Relaxed structures from a DFT study of a P vacancy near the interface of pseudomorphic In0.5Ga0.5P on GaAs(001)

They can include metastable forms and reference structures, such as a clean host or a free molecule. Learned potentials proposed many of the starting structures, and made any amorphous part.

A periodic cell (As96Ga152In40P95, charge +1), relaxed in HSE06:
383
Lattice="11.3359 11.3359 0 -11.3359 11.3359 0 0 0 33.8213" pbc="T T T"
Ga 0.001 5.654 0.644
Ga -2.826 8.485 0.609
Ga 2.83 8.485 0.604
Ga -5.666 11.323 0.645
Ga 0.001 11.31 0.631
Ga 5.666 11.323 0.643
Ga 2.839 14.149 0.609
Ga -8.504 14.158 0.615
Ga -2.839 14.156 0.607
Ga 8.504 14.156 0.612
Ga -5.676 16.991 0.638
Ga -0.002 16.991 0.644
Ga 5.677 16.986 0.641
Ga -2.838 19.826 0.612
Ga 2.837 19.824 0.615
Ga -0.002 22.661 0.647
As 1.404 1.428 2.048
As -1.406 4.219 2.046
As -4.258 7.094 2.043
As 1.405 7.095 2.045
As 7.067 7.094 2.041
As -7.074 9.888 2.046
As -1.405 9.885 2.044
As 4.258 9.884 2.04
As -4.263 12.764 2.046
As 1.405 12.753 2.036
As 7.073 12.763 2.044
As -7.077 15.556 2.047
As -1.411 15.553 2.041
As 4.264 15.552 2.042
As 1.404 18.431 2.045
As -1.409 21.223 2.046
Ga -2.832 5.659 3.444
Ga 2.833 5.661 3.445
Ga -8.501 11.329 3.444
Ga -2.832 11.327 3.441
Ga 2.833 11.324 3.441
Ga 8.501 11.328 3.443
Ga -2.837 16.995 3.44
Ga 2.836 16.994 3.439
Ga 0 2.827 3.487
Ga -5.665 8.492 3.483
Ga 0.001 8.493 3.485
Ga 5.665 8.494 3.482
Ga -5.668 14.163 3.485
Ga 0.001 14.156 3.475
Ga 5.669 14.161 3.484
Ga 0 19.83 3.484
As -4.247 4.253 4.882
As 1.421 4.255 4.885
As -1.422 7.072 4.884
As 4.244 7.073 4.883
As -9.916 9.922 4.882
As -4.246 9.921 4.881
As 1.421 9.921 4.883
As 7.086 9.921 4.881
As -7.091 12.74 4.883
As -1.422 12.739 4.88
As 4.244 12.738 4.88
As 9.912 12.74 4.883
As -4.248 15.59 4.882
As 1.42 15.586 4.875
As -1.425 18.407 4.879
As 4.246 18.407 4.879
Ga 0 5.667 6.307
Ga 5.668 5.666 6.304
Ga -8.501 8.499 6.298
Ga -2.833 8.5 6.301
Ga 2.834 8.5 6.303
Ga 8.501 8.499 6.298
Ga -5.666 11.333 6.303
Ga 0.001 11.333 6.304
Ga 5.667 11.333 6.304
Ga 11.336 11.334 6.304
Ga -8.501 14.168 6.302
Ga -2.833 14.167 6.298
Ga 2.833 14.166 6.298
Ga 8.502 14.168 6.302
Ga 0 16.999 6.299
Ga 5.668 17.001 6.303
As 1.415 1.419 7.721
As -1.419 4.251 7.723
As 4.251 4.251 7.723
As -4.253 7.087 7.721
As 1.415 7.089 7.726
As 7.083 7.087 7.722
As -7.085 9.917 7.72
As -1.417 9.919 7.723
As 4.249 9.919 7.724
As 9.917 9.917 7.72
As -4.251 12.755 7.721
As 1.415 12.755 7.721
As 7.081 12.755 7.721
As -1.417 15.585 7.72
As 4.249 15.585 7.719
As 1.415 18.421 7.717
Ga 0 2.837 9.141
Ga -2.835 5.672 9.142
Ga 2.835 5.672 9.143
Ga -5.668 8.505 9.14
Ga 0 8.508 9.146
Ga 5.668 8.506 9.141
Ga -8.502 11.339 9.139
Ga -2.833 11.34 9.142
Ga 2.833 11.341 9.143
Ga 8.501 11.339 9.139
Ga -5.666 14.174 9.141
Ga 0 14.174 9.14
Ga 5.666 14.174 9.141
Ga -2.833 17.007 9.139
Ga 2.834 17.007 9.138
Ga 0 19.84 9.137
As -1.419 1.425 10.56
As -4.255 4.256 10.562
As 1.414 4.256 10.561
As -7.087 7.092 10.559
As -1.42 7.094 10.563
As 4.251 7.094 10.563
As -9.921 9.923 10.558
As -4.254 9.924 10.56
As 1.414 9.928 10.568
As 7.083 9.924 10.561
As -7.085 12.76 10.559
As -1.417 12.762 10.563
As 4.249 12.763 10.563
As -4.252 15.592 10.562
As 1.415 15.593 10.559
As -1.417 18.429 10.559
Ga 0 0.008 11.974
Ga -2.835 2.842 11.98
Ga 2.834 2.842 11.979
Ga -5.671 5.678 11.979
Ga -0.001 5.677 11.978
Ga 5.67 5.678 11.979
Ga -8.503 8.51 11.979
Ga -2.837 8.512 11.984
Ga 2.836 8.513 11.985
Ga 8.504 8.511 11.979
Ga -5.669 11.344 11.976
Ga 5.668 11.346 11.978
Ga 0 11.351 11.987
Ga -2.832 14.18 11.983
Ga 2.833 14.183 11.983
Ga 0.001 17.014 11.976
As 1.42 1.42 13.397
As -1.426 4.271 13.399
As 4.245 4.27 13.399
As -4.253 7.09 13.403
As 1.42 7.089 13.4
As 7.092 7.09 13.401
As -7.093 9.938 13.398
As -1.428 9.94 13.404
As 4.247 9.941 13.404
As 9.913 9.939 13.399
As -4.248 12.756 13.399
As 1.42 12.768 13.41
As 7.088 12.757 13.401
As -1.421 15.609 13.402
As 4.241 15.61 13.405
As 1.42 18.425 13.4
Ga -0.002 2.846 14.793
Ga -2.839 5.681 14.838
Ga 2.836 5.683 14.836
Ga -5.676 8.516 14.801
Ga -0.002 8.516 14.796
Ga 5.676 8.52 14.799
Ga -8.505 11.349 14.835
Ga -2.84 11.351 14.844
Ga 2.839 11.358 14.84
Ga 8.503 11.35 14.837
Ga -5.667 14.184 14.795
Ga 0.001 14.198 14.811
Ga 5.666 14.184 14.797
Ga -2.828 17.022 14.84
Ga 2.83 17.022 14.844
Ga 0.001 19.854 14.796
As -1.409 1.456 16.236
As 1.403 4.246 16.232
As -7.085 7.129 16.247
As -1.413 7.123 16.235
As 4.265 7.123 16.233
As -4.275 9.916 16.244
As 1.403 9.921 16.229
As 7.081 9.916 16.244
As -7.077 12.79 16.233
As -1.408 12.791 16.239
As 4.266 12.793 16.246
As -4.259 15.582 16.233
As 7.067 15.583 16.238
As -1.403 18.464 16.242
As 1.404 21.251 16.237
As 1.401 15.603 16.258
Ga -0.003 0.016 17.634
Ga -5.678 5.685 17.638
Ga -0.006 5.683 17.628
Ga 5.68 5.691 17.63
Ga -5.685 11.354 17.645
Ga -0.002 11.353 17.639
Ga 5.682 11.359 17.648
Ga -2.841 2.851 17.669
Ga 2.833 2.852 17.661
Ga -8.514 8.525 17.685
Ga -2.843 8.518 17.669
Ga 2.842 8.536 17.652
Ga 8.515 8.526 17.68
Ga -2.829 14.194 17.669
Ga 2.832 14.192 17.672
Ga 0.004 17.056 17.67
P 1.466 7.043 18.936
P -1.483 4.357 18.963
P 4.198 4.356 18.957
P -4.206 7.021 18.968
P -7.164 10.03 18.992
P -1.481 10.018 18.967
P 4.2 10.022 18.966
P 9.873 10.031 18.985
P -9.866 12.692 18.963
P -4.193 12.68 18.965
P 1.475 12.682 18.966
P 7.157 12.689 18.988
P -1.468 15.693 18.972
P 4.183 15.697 18.974
P -4.187 18.358 18.968
P 1.456 18.411 19.028
Ga 2.85 5.74 20.347
In -5.641 14.208 20.349
In -0.038 2.824 20.353
Ga -2.851 5.682 20.401
In -5.683 8.516 20.372
In -0.005 8.519 20.368
In 5.683 8.531 20.368
Ga -2.836 11.349 20.407
Ga 2.835 11.349 20.402
Ga -8.548 11.352 20.421
Ga 8.53 11.36 20.435
In 0.005 14.185 20.367
In 5.657 14.185 20.367
Ga -2.816 17.037 20.401
Ga 2.823 17.032 20.412
In 0.015 19.954 20.472
P 1.495 4.319 21.724
P -4.147 4.254 21.798
P -1.552 7.118 21.793
P 4.135 7.124 21.796
P -4.138 9.911 21.806
P 1.543 9.907 21.798
P 7.22 9.921 21.81
P -7.2 12.776 21.805
P -1.534 12.78 21.799
P 4.125 12.78 21.803
P -4.107 15.588 21.802
P 1.543 15.579 21.805
P -1.529 18.47 21.816
P 4.102 18.478 21.817
P 9.828 12.783 21.859
P -9.841 10.082 21.977
Ga 3.06 3.147 22.939
Ga -2.846 2.86 23.217
In -0.038 5.69 23.221
In 5.711 5.718 23.183
Ga -2.838 8.508 23.233
Ga 2.835 8.514 23.23
Ga 8.534 8.548 23.238
In 0.005 11.341 23.198
In -5.637 11.363 23.225
In 5.67 11.35 23.206
Ga -2.809 14.186 23.225
Ga 2.832 14.174 23.233
In 0.002 17.012 23.2
In 5.645 17.017 23.198
Ga 2.788 19.862 23.24
In 0.108 0.34 23.534
P -1.49 4.197 24.636
P 4.163 4.27 24.638
P -4.115 7.051 24.625
P 1.53 7.079 24.622
P -7.176 9.914 24.635
P -1.522 9.92 24.629
P 4.138 9.927 24.631
P 9.843 9.982 24.635
P -4.095 12.748 24.635
P 1.532 12.748 24.634
P 7.208 12.748 24.634
P -1.522 15.599 24.639
P 4.138 15.591 24.637
P -4.115 18.446 24.643
P 1.53 18.416 24.646
In 0.116 2.493 25.711
Ga -2.801 5.623 26.047
Ga 2.789 5.645 26.047
In 0.003 8.495 26.05
In -5.637 14.142 26.028
In 5.67 14.157 26.044
In -0.036 19.818 26.03
In -5.626 8.453 26.069
In 5.646 8.491 26.052
Ga -2.807 11.321 26.061
Ga 2.833 11.333 26.052
Ga 8.491 11.313 26.069
In 0.005 14.166 26.052
Ga -2.837 16.999 26.052
Ga 2.835 16.992 26.056
Ga -8.269 11.023 26.354
P 1.486 4.075 27.292
P 9.847 12.739 27.405
P -4.128 4.236 27.458
P -1.515 7.05 27.452
P 4.116 7.044 27.451
P -4.118 9.905 27.468
P 1.53 9.915 27.463
P 7.176 9.904 27.472
P -7.183 12.74 27.469
P -1.521 12.741 27.471
P 4.138 12.741 27.466
P -4.15 15.583 27.463
P 1.531 15.586 27.472
P -1.538 18.403 27.475
P 4.149 18.395 27.474
P 1.486 21.173 27.546
Ga -2.803 2.811 28.833
Ga 2.789 2.817 28.849
In 0.015 5.55 28.799
In 5.653 5.655 28.901
Ga -2.812 8.469 28.87
Ga 2.822 8.474 28.859
Ga 8.485 8.489 28.87
In -5.635 11.297 28.929
In 0.006 11.324 28.907
In 5.656 11.322 28.906
In 11.301 11.347 28.919
Ga -2.834 14.159 28.864
Ga 2.837 14.158 28.87
In -0.005 16.988 28.905
In 5.685 16.975 28.906
Ga 2.853 19.767 28.926
P 1.523 7.028 30.234
P -1.53 4.204 30.278
P 4.104 4.203 30.272
P -4.117 7.085 30.297
P -7.204 9.879 30.309
P -1.535 9.88 30.295
P 4.114 9.874 30.292
P 9.785 9.878 30.301
P -9.797 12.75 30.301
P -4.121 12.764 30.303
P 1.545 12.761 30.3
P 7.228 12.754 30.274
P -1.548 15.554 30.299
P 4.133 15.55 30.301
P -4.138 18.421 30.297
P 1.535 18.399 30.329
In -0.002 2.818 31.735
Ga -2.819 5.645 31.688
Ga 2.822 5.646 31.681
In -5.654 8.478 31.741
In 0.01 8.45 31.696
In 5.66 8.488 31.731
Ga -8.502 11.319 31.707
Ga -2.827 11.314 31.7
Ga 2.832 11.315 31.695
Ga 8.497 11.321 31.698
In 5.685 14.146 31.72
In -5.684 14.156 31.724
In -0.001 14.155 31.731
Ga -2.842 16.99 31.699
Ga 2.843 16.972 31.716
In -0.005 19.826 31.74
P -4.186 4.317 33.126
P 1.473 4.319 33.133
P -1.468 6.981 33.128
P 4.184 6.98 33.122
P -9.863 9.988 33.139
P -4.19 9.989 33.138
P 1.468 9.968 33.113
P 7.137 9.988 33.133
P -7.143 12.655 33.137
P -1.475 12.654 33.132
P 4.2 12.651 33.125
P 9.86 12.652 33.135
P 1.472 15.649 33.142
P -4.206 15.654 33.128
P -1.48 18.322 33.136
P 4.199 18.321 33.139

A periodic cell (As96Ga152In40P95, net moment 1 μB), relaxed in HSE06:
383
Lattice="11.3359 11.3359 0 -11.3359 11.3359 0 0 0 33.8213" pbc="T T T"
Ga 0.002 5.652 0.638
Ga -2.827 8.484 0.604
Ga 2.83 8.483 0.599
Ga -5.667 11.322 0.64
Ga 0 11.308 0.626
Ga 5.665 11.322 0.639
Ga 2.838 14.148 0.608
Ga -8.505 14.157 0.609
Ga -2.84 14.155 0.602
Ga 8.503 14.156 0.608
Ga -5.677 16.989 0.633
Ga -0.002 16.99 0.64
Ga 5.677 16.986 0.637
Ga -2.839 19.825 0.608
Ga 2.836 19.823 0.61
Ga -0.002 22.66 0.642
As 1.404 1.428 2.045
As -1.406 4.218 2.044
As -4.258 7.093 2.042
As 1.404 7.093 2.043
As 7.066 7.093 2.039
As -7.074 9.887 2.044
As -1.406 9.884 2.042
As 4.256 9.883 2.038
As -4.264 12.763 2.044
As 1.404 12.751 2.035
As 7.072 12.762 2.042
As -7.078 15.555 2.044
As -1.412 15.552 2.039
As 4.264 15.552 2.04
As 1.404 18.43 2.043
As -1.41 21.222 2.043
Ga -2.831 5.659 3.442
Ga 2.833 5.66 3.442
Ga -8.501 11.328 3.441
Ga -2.833 11.326 3.439
Ga 2.833 11.323 3.438
Ga 8.501 11.328 3.441
Ga -2.837 16.995 3.437
Ga 2.836 16.993 3.437
Ga 0 2.827 3.485
Ga -5.665 8.492 3.48
Ga 0.001 8.492 3.483
Ga 5.665 8.493 3.48
Ga -5.669 14.162 3.482
Ga -0.001 14.155 3.473
Ga 5.669 14.16 3.482
Ga -0.001 19.83 3.481
As -4.247 4.253 4.881
As 1.42 4.254 4.884
As -1.422 7.072 4.883
As 4.243 7.072 4.883
As -9.916 9.922 4.88
As -4.246 9.921 4.881
As 1.42 9.92 4.883
As 7.086 9.92 4.879
As -7.091 12.74 4.882
As -1.423 12.738 4.879
As 4.243 12.737 4.878
As 9.912 12.74 4.882
As -4.248 15.589 4.881
As 1.42 15.585 4.874
As -1.426 18.406 4.878
As 4.246 18.407 4.878
Ga 0 -0.002 6.303
Ga -2.834 2.832 6.301
Ga -5.667 5.665 6.303
Ga 0 5.667 6.307
Ga 5.668 5.666 6.304
Ga -8.501 8.499 6.297
Ga -2.833 8.5 6.301
Ga 2.834 8.499 6.303
Ga 8.501 8.499 6.298
Ga -5.667 11.333 6.303
Ga 0 11.333 6.304
Ga 5.667 11.333 6.303
Ga -8.501 14.168 6.302
Ga -2.833 14.167 6.298
Ga 2.833 14.166 6.297
Ga 0 16.999 6.298
As 1.415 1.419 7.721
As -1.419 4.25 7.723
As 4.25 4.251 7.723
As -4.253 7.087 7.721
As 1.415 7.089 7.726
As 7.083 7.087 7.721
As -7.086 9.918 7.72
As -1.417 9.919 7.723
As 4.249 9.919 7.724
As 9.917 9.918 7.719
As -4.252 12.755 7.722
As 1.415 12.755 7.721
As 7.082 12.755 7.721
As -1.417 15.586 7.719
As 4.249 15.585 7.719
As 1.414 18.422 7.716
Ga 0 2.838 9.143
Ga -2.835 5.672 9.144
Ga 2.835 5.673 9.145
Ga -5.668 8.506 9.141
Ga 0 8.508 9.148
Ga 5.668 8.506 9.143
Ga -8.501 11.339 9.141
Ga -2.833 11.341 9.144
Ga 2.833 11.341 9.145
Ga 8.502 11.339 9.141
Ga -5.667 14.174 9.143
Ga 0 14.174 9.142
Ga 5.667 14.174 9.142
Ga -2.833 17.007 9.141
Ga 2.834 17.008 9.139
Ga 0.001 19.841 9.138
As -1.418 1.425 10.561
As -4.255 4.257 10.563
As 1.415 4.256 10.563
As -7.087 7.093 10.56
As -1.419 7.094 10.565
As 4.251 7.094 10.565
As -9.921 9.923 10.559
As -4.254 9.924 10.561
As 1.415 9.928 10.569
As 7.084 9.925 10.562
As -7.086 12.761 10.561
As -1.417 12.763 10.564
As 4.25 12.763 10.564
As -4.252 15.593 10.563
As 1.415 15.594 10.56
As -1.417 18.429 10.56
Ga 0.001 0.009 11.979
Ga -2.834 2.843 11.984
Ga 2.835 2.843 11.984
Ga -5.671 5.679 11.982
Ga 0 5.678 11.982
Ga 5.671 5.679 11.984
Ga -8.503 8.511 11.983
Ga -2.837 8.513 11.987
Ga 2.836 8.514 11.989
Ga 8.505 8.512 11.983
Ga -5.668 11.345 11.981
Ga 5.67 11.347 11.981
Ga 0 11.352 11.989
Ga -2.833 14.181 11.987
Ga 2.833 14.184 11.985
Ga 0.001 17.015 11.98
As 1.421 1.421 13.401
As -1.425 4.271 13.402
As 4.246 4.271 13.402
As -4.253 7.091 13.405
As 1.421 7.089 13.403
As 7.094 7.092 13.403
As -7.093 9.939 13.401
As -1.428 9.942 13.405
As 4.249 9.942 13.406
As 9.914 9.94 13.401
As -4.248 12.758 13.402
As 1.421 12.77 13.409
As 7.089 12.758 13.404
As -1.421 15.611 13.403
As 4.242 15.611 13.405
As 1.42 18.427 13.402
Ga 0 2.848 14.801
Ga -2.838 5.682 14.842
Ga 2.836 5.683 14.844
Ga -5.675 8.518 14.807
Ga -0.002 8.518 14.799
Ga 5.677 8.521 14.805
Ga -8.503 11.351 14.844
Ga -2.84 11.352 14.848
Ga 2.839 11.361 14.843
Ga 8.506 11.352 14.845
Ga -5.667 14.184 14.803
Ga 0.001 14.199 14.815
Ga 5.667 14.186 14.801
Ga -2.827 17.023 14.846
Ga 2.832 17.024 14.849
Ga 0.003 19.857 14.803
As -1.405 1.456 16.242
As 1.405 4.246 16.238
As -7.086 7.13 16.25
As -1.413 7.125 16.235
As 4.267 7.125 16.235
As -4.275 9.919 16.247
As 1.404 9.924 16.228
As 7.084 9.917 16.247
As -7.078 12.792 16.24
As -1.408 12.794 16.24
As 4.268 12.794 16.247
As -4.257 15.583 16.236
As 7.069 15.583 16.24
As -1.402 18.466 16.245
As 1.405 21.255 16.243
As 1.402 15.604 16.261
Ga -5.676 5.687 17.642
Ga -0.003 5.688 17.636
Ga 5.677 5.688 17.639
Ga -0.003 11.354 17.641
Ga 0.007 0.026 17.651
Ga -2.835 2.853 17.676
Ga 2.833 2.852 17.679
Ga -8.511 8.53 17.694
Ga -2.842 8.52 17.672
Ga 2.839 8.535 17.656
Ga 8.517 8.527 17.689
Ga -5.682 11.358 17.657
Ga 5.684 11.36 17.654
Ga -2.833 14.191 17.677
Ga 2.832 14.192 17.677
Ga 0.004 17.058 17.677
P 1.473 7.043 18.938
P -1.48 4.357 18.964
P 4.2 4.358 18.961
P -4.206 7.023 18.969
P -7.165 10.034 18.996
P -1.48 10.02 18.967
P 4.202 10.022 18.966
P 9.877 10.033 18.989
P -9.862 12.694 18.982
P -4.199 12.692 18.974
P 1.475 12.683 18.968
P 7.161 12.689 18.991
P -1.468 15.693 18.973
P 4.185 15.697 18.976
P -4.186 18.358 18.97
P 1.456 18.415 19.032
In -0.008 2.863 20.38
Ga -2.845 5.686 20.401
Ga 2.838 5.718 20.369
In -5.681 8.523 20.375
In -0.002 8.516 20.366
In 5.681 8.528 20.375
Ga 2.836 11.346 20.405
Ga -2.841 11.351 20.405
Ga 8.541 11.365 20.445
In -5.675 14.196 20.383
In 0.002 14.184 20.372
In 5.661 14.186 20.372
Ga -2.821 17.032 20.408
Ga 2.824 17.035 20.415
Ga -8.514 11.374 20.455
In 0.019 19.962 20.486
P 1.546 4.299 21.747
P -4.141 4.254 21.798
P -1.55 7.121 21.794
P 4.137 7.122 21.793
P -4.139 9.916 21.81
P 1.545 9.904 21.799
P 7.224 9.919 21.809
P -7.232 12.822 21.829
P -1.537 12.78 21.8
P 4.128 12.779 21.804
P -4.112 15.588 21.8
P 1.544 15.579 21.806
P -1.531 18.469 21.815
P 4.104 18.48 21.819
P 9.843 12.79 21.857
P -9.838 10.089 21.986
Ga -2.833 2.858 23.218
Ga 2.732 2.875 23.242
In -0.012 5.668 23.18
In 5.68 5.688 23.192
Ga -2.837 8.51 23.229
Ga 2.835 8.5 23.231
Ga 8.522 8.533 23.246
In 0.003 11.338 23.194
In 5.674 11.346 23.207
In -5.667 11.389 23.187
Ga -2.823 14.184 23.226
Ga 2.834 14.173 23.233
In -0.003 17.011 23.2
In 5.649 17.018 23.195
Ga 2.787 19.867 23.244
In 0.103 0.34 23.554
P -1.469 4.196 24.626
P 4.144 4.26 24.603
P -4.109 7.048 24.624
P 1.534 7.063 24.621
P -7.171 9.917 24.63
P -1.521 9.919 24.63
P 4.139 9.923 24.63
P 9.827 9.966 24.631
P -4.115 12.748 24.631
P 1.532 12.746 24.633
P 7.214 12.746 24.633
P -1.526 15.596 24.638
P 4.14 15.59 24.636
P -4.125 18.431 24.634
P 1.528 18.414 24.646
In 0.148 2.466 25.665
Ga -2.787 5.613 26.035
Ga 2.825 5.618 26.029
In 0.011 8.484 26.035
In 5.65 8.482 26.046
Ga -2.818 11.327 26.046
Ga 2.835 11.328 26.047
In -5.661 14.177 26.003
In 0.002 14.166 26.047
In 5.675 14.154 26.039
Ga -2.844 17 26.048
In -0.041 19.819 26.025
In -5.625 8.455 26.059
Ga 8.499 11.312 26.072
Ga 2.835 16.992 26.053
Ga -8.271 11.026 26.345
P 1.489 4.063 27.278
P -1.51 7.047 27.448
P 9.847 12.752 27.401
P -4.123 4.234 27.454
P 4.115 7.045 27.451
P -4.116 9.903 27.463
P 1.53 9.911 27.459
P 7.175 9.902 27.471
P -7.179 12.742 27.46
P -1.524 12.739 27.466
P 4.14 12.74 27.463
P -4.149 15.578 27.462
P 1.531 15.584 27.47
P -1.539 18.401 27.475
P 4.15 18.396 27.471
P 1.484 21.174 27.541
Ga 2.787 2.812 28.836
In 0.02 5.535 28.78
Ga 8.531 14.137 28.83
In 5.653 5.654 28.891
Ga -2.81 8.466 28.861
Ga 2.823 8.47 28.853
Ga 8.483 8.488 28.866
In -5.638 11.299 28.915
In 0.005 11.321 28.896
In 5.656 11.317 28.902
In 11.294 11.353 28.906
Ga -2.835 14.159 28.857
Ga 2.837 14.156 28.865
In -0.006 16.987 28.9
In 5.688 16.973 28.896
Ga 2.85 19.768 28.918
P 1.521 7.021 30.227
P -1.532 4.203 30.274
P 4.104 4.2 30.265
P -4.116 7.083 30.293
P -7.204 9.879 30.304
P -1.535 9.878 30.291
P 4.111 9.873 30.291
P 9.785 9.879 30.298
P -9.797 12.747 30.296
P -4.122 12.761 30.299
P 1.544 12.758 30.296
P 7.221 12.751 30.278
P -1.548 15.552 30.299
P 4.134 15.55 30.297
P -4.138 18.419 30.296
P 1.535 18.399 30.327
In -0.003 2.817 31.726
Ga -2.818 5.643 31.681
Ga 2.822 5.642 31.672
In 0.01 8.445 31.686
In -5.655 8.477 31.732
In 5.659 8.486 31.726
Ga -8.503 11.318 31.7
Ga -2.828 11.312 31.693
Ga 2.831 11.314 31.692
Ga 8.495 11.32 31.693
In 5.681 14.145 31.718
In -5.685 14.155 31.715
In 0 14.154 31.725
Ga -2.842 16.988 31.694
Ga 2.843 16.971 31.711
In -0.006 19.826 31.733
P -4.186 4.317 33.124
P 1.472 4.317 33.129
P -1.469 6.981 33.125
P 4.182 6.978 33.119
P -9.863 9.987 33.136
P -4.191 9.987 33.135
P 1.465 9.965 33.11
P 7.136 9.986 33.132
P -7.144 12.654 33.133
P -1.475 12.652 33.13
P 4.196 12.651 33.126
P 9.86 12.652 33.132
P 1.473 15.648 33.14
P -4.207 15.652 33.125
P -1.48 18.321 33.134
P 4.199 18.32 33.136
